Computed values

the reaction NiCl2* → NiCl* + Cl* on Ni/Si-terminated NiSi(111) precovered with 3.5 N(CH3)2 per nm², 1.16 nm² cell by optB88-vdW//rev-vdW-DF2 (remark: the same calculation in rev-vdW-DF2 missed its lab check on clean surfaces' barriers; the layer rearranges into a higher form than its reference, and a lower one may exist; it may split as it lands) => Ea from the adsorbed reactant 0.44 eV
reaction Ru(PhEt)(chd)* → Ru(cyclo[C(CH2CH2)CHCHCHCHCH])(chd)* + H* on Ru(10-15) precovered with 5.9 O per nm², 1.69 nm² cell, PhEt: ethylbenzene, chd: 1,3-cyclohexadiene by RPBE//rev-vdW-DF2 (remark: a bond is so stretched that an adsorbate may be little more than its pieces; the layer rearranges into a higher form than its reference, and a lower one may exist; the search may have missed a lower arrangement of the layer; the reactant is unbound in this method, so this means little) => Ea from the adsorbed reactant 0.77 eV
reaction Hf(NH3)Cp2Cl* → Hf(NH2)Cp2Cl* + H* on Hf/N-terminated HfN(100) by RPBE//rev-vdW-DF2 => Ea from the adsorbed reactant 0.83 eV
reaction CoCp(CO)2* → CoCp(CO)* + CO* on Co/Si-terminated CoSi(100) precovered with 5.1 CH3 per nm², surface cell area 1.56 nm² by RPBE//rev-vdW-DF2 (remark: the reactant is unbound in this method, so this means little) => Ea from the adsorbed reactant 1.18 eV
reaction Ir(MeCp)(chd)* → Ir(cyclo[CH2CHCHCHCHCH])(MeCp)* + H* on Ir(211) precovered with 7.7 O per nm², 1.82 nm² cell, chd: 1,3-cyclohexadiene by r2SCAN+rVV10//rev-vdW-DF2 (remark: the same calculation in rev-vdW-DF2 missed its lab check on clean surfaces' barriers; an adsorbate's ring lies on the surface, and has nearly left its metal; an adsorbed state may be short-lived; the barrier may be far too high, as the path may not begin at the reactant's lowest pose) => Ea from the adsorbed reactant 0.77 eV
reaction Mo(CH2CHCH2)Cp(CO)2* → Mo(CH2CHCH2)Cp(CO)* + CO* on Mo(321) by rev-vdW-DF2 (remark: this method missed its lab check; an adsorbate's ring lies on the surface, and has nearly left its metal) => Ea from the adsorbed reactant 0.50 eV
reaction cyclo[CH2CH2CH2CHCHCH]* → chd* + H* on Si/Ti-terminated C54-TiSi2(131) (axes a < b < c), chd: 1,3-cyclohexadiene by RPBE//rev-vdW-DF2 => Ea from the adsorbed reactant 0.62 eV
reaction Hf(cyclo[CCHCHCHCH])(CH3)2(Cp)* → Hf(CH3)2(Cp)* + cyclo[CCHCHCHCH]* on Si-terminated HfSi(210) (axes b < c < a) by r2SCAN+rVV10//rev-vdW-DF2 (remark: the same calculation in rev-vdW-DF2 missed its lab check; an adsorbate's ring lies on the surface, and has nearly left its metal) => Ea from the adsorbed reactant 1.01 eV
the reaction CH3C(CH3)NH* → CH3C(CH3)N* + H* on Al-terminated NiAl(100) by optB88-vdW//rev-vdW-DF2 (remark: the same calculation in rev-vdW-DF2 missed its lab check) => Ea from the adsorbed reactant 1.51 eV, Ea,app (from the gas-phase reactant) -1.06 eV
Rh(CH2CHCH2)2(a) → Rh(CH2CHCH2)(a) + CH2CHCH2(a) on the rhodium (100) surface by rev-vdW-DF2 (remark: this method missed its lab check) => Ea from the adsorbed reactant 0.28 eV
reaction acac* → CH3C(O)CHC(CH2)O* + H* on Al/Cu-terminated η2-CuAl(001) (axes b < c < a), acac: acetylacetonate by RPBE//rev-vdW-DF2 => Ea from the adsorbed reactant 1.14 eV
reaction cyclo[C(CH3)CH2CH2CHCH]* → MeCpH* + H* on Al-terminated D023-ZrAl3(110), MeCpH: 1-methylcyclopentadiene by rev-vdW-DF2 (remark: this method missed its lab check) => Ea from the adsorbed reactant 1.18 eV
reaction Ni(Me-amd)* → Ni* + Me-amd* on Si-terminated NiSi2(111) precovered with 15.6 Ni per nm², 1.15 nm² cell, Me-amd: N,N'-dimethylacetamidinate by RPBE//rev-vdW-DF2 (remark: the saddle has no imaginary mode on a rigid slab) => Ea from the adsorbed reactant 0.62 eV, Ea of the reverse step, with the products adsorbed apart as the reference 0.41 eV
the reaction SiH3CH2CHCH2* → SiH2CH2CHCH2* + H* on Co/Si-terminated CoSi2(110) by rev-vdW-DF2 (remark: this method missed its lab check; it probably has a faster way to split; the saddle is mainly another motion than the bond's breaking) => Ea from the adsorbed reactant 0.51 eV, Ea,app (from the gas-phase reactant) -0.85 eV
elementary step Ru(CO)5* ⟶ Ru(CO)4* + CO* on RuAl(100) (Al termination) precovered with 6.2 CH3/nm², surface cell area 1.61 nm² by rev-vdW-DF2 (remark: this method missed its lab check on clean surfaces' barriers) => Ea from the adsorbed reactant 1.03 eV, Ea,app (from the gas-phase reactant) 0.23 eV, transition-state destabilization relative to the clean surface, both energies referenced to the gas (positive = less stable) 2.13 eV
the reaction AlH3(N(CH3)3)* → AlH2(N(CH3)3)* + H* on Al-terminated θ-CuAl2(001) precovered with 2.2 hfac per nm², 1.83 nm² cell, hfac: hexafluoroacetylacetonate by rev-vdW-DF2 (remark: this method missed its lab check on clean surfaces' barriers; the surface itself rearranges; the layer rearranges into a lower form than its reference; the layer has a lower arrangement that the search missed; counts from the reactant's rearranged layer; the top may be too high, as its layer is in a higher form than the reactant's; the search may have missed a lower arrangement of the layer) => Ea from the adsorbed reactant 0.53 eV
reaction HF* → F* + H* on Si-terminated IrSi(011) (axes b < a < c) precovered with 10.2 F per nm², surface cell area 1.57 nm² by r2SCAN+rVV10//rev-vdW-DF2 (remark: the same calculation in rev-vdW-DF2 missed its lab check on clean surfaces' barriers; the surface itself rearranges; the layer rearranges into a lower form than its reference; an adsorbed state may be short-lived; the layer has a lower arrangement that the search missed; counts from the reactant's rearranged layer; the search may have missed a lower arrangement of the layer; may include a further rebuilding of the surface) => Ea from the adsorbed reactant 0.76 eV
reaction CuO(iPr-amd)* → CuO* + iPr-amd* on Cu(111), iPr-amd: N,N'-diisopropylacetamidinate by r2SCAN+rVV10//rev-vdW-DF2 (remark: the same calculation in rev-vdW-DF2 missed its lab check; the saddle has no imaginary mode on a rigid slab) => Ea from the adsorbed reactant 0.87 eV
Mo(NH3)(PF3)3* → Mo(PF3)3* + NH3* on the Mo/N-terminated β-Mo2N(001) surface by optB88-vdW//rev-vdW-DF2 (remark: the same calculation in rev-vdW-DF2 missed its lab check) => Ea from the adsorbed reactant 0.03 eV
the reaction HI* → H* + I* on Si-terminated tetragonal WSi2(112) precovered with 4.8 Cl per nm², 1.24 nm² cell by RPBE//rev-vdW-DF2 (remark: the reactant is unbound in this method, so this means little) => Ea from the adsorbed reactant 0.53 eV
CH3CHCH2* dissociation to CH2CHCH2* + H* at the (111) surface of platinum by r2SCAN+rVV10//rev-vdW-DF2 (remark: the same calculation in rev-vdW-DF2 missed its lab check) => Ea from the adsorbed reactant 0.69 eV, Ea,app (from the gas-phase reactant) -1.10 eV
dissociation of adsorbed RuCl2(CO)3 into RuCl(CO)3* and Cl* on the Ru/Si-terminated (110) surface of CsCl-type RuSi at an extra Si precoverage of 14.4 nm⁻², surface cell area 0.97 nm² by r2SCAN+rVV10//rev-vdW-DF2 (remark: the same calculation in rev-vdW-DF2 missed its lab check on clean surfaces' barriers; the surface itself rearranges) => Ea from the adsorbed reactant 0.67 eV, Ea,app (from the gas-phase reactant) -1.58 eV, transition-state destabilization relative to the clean surface, both energies referenced to the gas (positive = less stable) 1.52 eV
reaction (Cp)* → cyclo[CCHCHCHCH]* + H* on Ni-terminated δ-Ni2Si(100) (axes b < a < c) precovered with 15.3 Si per nm², surface cell area 1.05 nm² by RPBE//rev-vdW-DF2 (remark: the surface itself rearranges; the barrier may be too high, as the path starts above the reactants' lowest state) => Ea from the adsorbed reactant 1.29 eV
SiH3N(CH3)2(ads) → SiH2N(CH3)2(ads) + H(ads) on RhSi(011) (MnP structure, b < a < c), Si termination, Si precoverage 12.6 nm⁻², surface cell area 1.58 nm² by optB88-vdW//rev-vdW-DF2 (remark: the same calculation in rev-vdW-DF2 missed its lab check on clean surfaces' barriers; the search may have missed a lower arrangement of the layer) => Ea from the adsorbed reactant 0.45 eV, Ea,app (from the gas-phase reactant) -0.42 eV
reaction Al(C2H5)3* → Al(C2H5)2* + C2H5* on Al-terminated γ-TiAl(110) precovered with 3.7 N(CH3)2 per nm², surface cell area 1.37 nm² by optB88-vdW//rev-vdW-DF2 (remark: the same calculation in rev-vdW-DF2 missed its lab check on clean surfaces' barriers; it may split as it lands; the barrier may be far too high, as the path may not begin at the reactant's lowest pose; the layer rearranges into a higher form than its reference, and a lower one may exist; getting through the layer probably has a higher barrier) => Ea from the adsorbed reactant 0.79 eV
cleavage of hydrogen from surface-bound CH3CH2C, with CH3CHC and H both staying adsorbed, on Mo5Si3(110) terminated by silicon by rev-vdW-DF2 (remark: this method missed its lab check) => Ea from the adsorbed reactant 0.48 eV
SiH3CH3(a) → SiH2CH3(a) + H(a) on Si-terminated TaSi2(10-12) predosed to a coverage of 15.7 F atoms/nm², surface cell area 1.53 nm² by rev-vdW-DF2 (remark: this method missed its lab check on clean surfaces' barriers; the surface itself rearranges; the layer rearranges into a lower form than its reference; the layer has a lower arrangement that the search missed; counts from the reactant's rearranged layer; the search may have missed a lower arrangement of the layer; may include a further rebuilding of the surface) => Ea from the adsorbed reactant 0.51 eV
AlH(CH3)2_ads → AlH(CH3)_ads + CH3_ads on the Al/Sc-terminated (111) face of Al3Sc (areal density of preadsorbed Sc = 10.3 nm⁻²), surface cell area 1.16 nm² by rev-vdW-DF2 (remark: this method missed its lab check on clean surfaces' barriers; the program warned about an electronic state; it may split as it lands; further bonds break past the saddle) => Ea from the adsorbed reactant 0.18 eV
reaction Sc(CH3NCH2)(N(CH3)2)* → Sc(N(CH3)2)* + CH3NCH2* on Sc/Si-terminated ScSi(010) (axes c < a < b) by rev-vdW-DF2 (remark: this method missed its lab check) => Ea from the adsorbed reactant 2.06 eV